First-principles data

- amorphous InGaZnO4 of low density (4.75 g/cm³), Ga atom (bonded to 4 O; 3.99 Å from the defect) at an O vacancy (charge +2; the missing O was bonded to 1 Ga and 2 Zn; nearest metals Ga at 2.5 Å, Zn at 2.8 Å, Zn at 2.9 Å, In at 3.0 Å and Ga at 3.7 Å): r2SCAN meta-GGA (remark: not checked against measurements; a learned potential made the glass; without the cell's charged background, about 0.2 eV higher per unit of positive charge; with the core hole its sign may differ) initial-state gallium 1s core-electron binding energy minus its mean value in the film without defects 0.05 eV, Ga 1s binding energy shift without final-state effects, relative to the same atom in the absence of the defect 0.01 eV
- amorphous Ga₂O₃, Ga atom (with a share of the trapped electrons; neighbours O at 1.90, 1.94 and 1.99 Å; nearest metal Ga at 2.46 Å; 1.87 Å from the defect) at an O vacancy (charge 0; the missing O was bonded to 3 Ga; nearest metals Ga at 1.7 Å, Ga at 1.9 Å, Ga at 3.1 Å, Ga at 3.2 Å and Ga at 3.7 Å): r2SCAN meta-GGA (remark: not checked against measurements; a learned potential made the glass; includes a lasting rearrangement of the glass; with the core hole its sign may differ) initial-state gallium 1s core-electron binding energy minus its mean value in the film without defects 0.01 eV, Ga 1s binding energy shift without final-state effects, relative to the same atom in the absence of the defect -0.34 eV
- amorphous In-Ga-Zn oxide (In:Ga:Zn = 1:4:1), Ga atom (bonded to 5 O; 3.90 Å from the defect) at an O vacancy (charge 0; the missing O was bonded to 1 In and 2 Ga; nearest metals Ga at 1.3 Å, Ga at 1.7 Å, In at 2.5 Å, Ga at 3.1 Å and Ga at 3.4 Å): r2SCAN meta-GGA (remark: not checked against measurements; a learned potential made the glass; with the core hole its sign may differ) initial-state gallium 1s core-electron binding energy minus its mean value in the film without defects -0.02 eV, Ga 1s binding energy shift without final-state effects, relative to the same atom in the absence of the defect 0.13 eV
- a-In–Ga–Zn–O with cation ratio In:Ga:Zn = 1:3:2, Ga atom (bonded to 5 O; 3.92 Å from the defect) at an O vacancy holding two H (charge 0; as two H on metals; the missing O was bonded to 2 Ga and 1 Zn; nearest metals Ga at 1.9 Å, Ga at 2.0 Å, Zn at 2.2 Å, Ga at 3.1 Å and Ga at 3.2 Å): r2SCAN meta-GGA (remark: not checked against measurements; a learned potential made the glass; with the core hole its sign may differ) initial-state gallium 1s core-electron binding energy minus its mean value in the film without defects -0.31 eV, Ga 1s binding energy shift without final-state effects, relative to the same atom in the absence of the defect -0.12 eV
- amorphous ternary oxide containing gallium and zinc in a mole ratio of 5 to 1, Ga atom (neighbours O at 1.88, 1.93, 1.93 and 2.14 Å; H at 1.55 Å; nearest metal Ga at 2.88 Å; 1.55 Å from the defect) at an O vacancy holding one H (charge -1; as H on metal; the missing O was bonded to 3 Ga; nearest metals Ga at 1.6 Å, Ga at 1.8 Å, Ga at 2.1 Å, Ga at 3.4 Å and Ga at 3.4 Å): r2SCAN meta-GGA (remark: not checked against measurements; a learned potential made the glass; metals trap two of the electrons, and in HSE06 such forms are almost never as stable as charge +1; without the cell's charged background, about 0.2 eV higher per unit of positive charge; with the core hole its sign may differ) initial-state gallium 1s core-electron binding energy minus its mean value in the film without defects -0.49 eV, Ga 1s binding energy shift without final-state effects, relative to the same atom in the absence of the defect -0.34 eV
- a-In–Ga–Zn–O with cation ratio In:Ga:Zn = 1:2:1, Ga atom (bonded to 4 O; 2.55 Å from the defect) (the lower in shift of 2 such) at interstitial H (charge +1; as a hydroxyl; nearest metals Ga at 2.5 Å, Ga at 2.5 Å, In at 2.6 Å, Ga at 2.9 Å and Ga at 3.3 Å): r2SCAN meta-GGA (remark: not checked against measurements; a learned potential made the glass; without the cell's charged background, about 0.2 eV higher per unit of positive charge; with the core hole its sign may differ) initial-state gallium 1s core-electron binding energy minus its mean value in the film without defects -0.05 eV, Ga 1s binding energy shift without final-state effects, relative to the same atom in the absence of the defect 0.28 eV